- Rh2UO6 [P-31m]: hybrid DFT (HSE06) calculated band gap 2.52 eV
- triclinic Tc13ZnSi21P [P-1]: hybrid DFT (HSE06) calculated band gap 1.50 eV